Simulation summary

PET-MAD-S 1.6 (machine-learned potential) run on LaIr3Pb2 (P6/mmm) (remark: without LO-TO splitting) finished: top optical phonon = 198 cm⁻¹
PBE+U run on ilmenite-type MnNiO3, -0.8% (11-20) biaxial strain (remark: doubtful) finished: mean electron mass = 2.57 electron masses